1. Mg12 Nd1 (space group I4/mmm, #139): DFT-r2SCAN density ρ 2.33 g cm⁻³, energy relative to the most stable decomposition products -2 meV/atom, DOS at the Fermi level 0.36 per eV per atom